{"formula": "IrPdSi2(010)", "sg": "#31", "case": "t_film = 10.8 Å", "xc": "GGA-PBE", "remark": "doubtful: it includes the strain energy of another functional's geometry", "surface energy [J/m2]": 2.2}
{"formula": "AgCuIn4(110)", "sg": "#67", "case": "t_film = 9.4 Å", "xc": "PET-OMat-S (machine-learned potential)", "surface energy [J/m2]": 0.4}